crystal; case; method; remark; result
β-Si₃N₄(0001) slab capped with 6.0 NH₂/nm² and 6.0 NH/nm²; etch step (*N)2(*NH)Si(OCH3) + HF(g) + H2O(g) → (*N)2SiF(OCH3)···*NH2 + H2O(g) (HF adding across the Si-N back bond (to *NH), with H2O as the proton's relay), 1.50 nm² cell; HSE06-D3(BJ)//r2SCAN+rVV10 with a ωB97M-V cluster correction; r2SCAN+rVV10 missed its lab check on barriers; "activation barrier (from the adsorbed state) 1.15 eV; transition-state energy (relative to the separated reactants) -0.03 eV; reverse barrier (from an intermediate) 0.53 eV; overall barrier (largest rise from any state to a later one, desorption included) 1.49 eV"
Nb(110) with a terrace F density of 3.3 per nm²; etch step *NbF4 + *F → NbF5(g) (the Nb is an adatom, and takes F from the terrace), 1.23 nm² cell; RPBE//r2SCAN+rVV10; "not checked against measurements; no saddle was found"; activation barrier 1.88 eV
monolayer MoS2, with one top S in 16 missing; etch step Br2(g) → Br (held as an anion, near the surface but with no covalent bond to it) + Br (on 3 Mo) (Br2 breaking its Br-Br bond), 1.40 nm² cell; r2SCAN+rVV10; "not checked against measurements; no saddle was found"; activation barrier (from the start of the path) 0.00 eV
amorphous Al₂O₃ with 7.2 OH per 100 Å² of surface; "reaction Hacac → acac* + H* (by O-H scission; Hacac = acetylacetone (enol)), 1.11 nm² cell"; HSE06-D3(BJ)//r2SCAN+rVV10; "r2SCAN+rVV10 missed its lab check on barriers; a lower path may exist; one patch of a glass that a learned potential made; the slab has a lower form"; "activation barrier (from the adsorbed state) 1.12 eV; transition-state energy (relative to the separated reactants) -0.27 eV"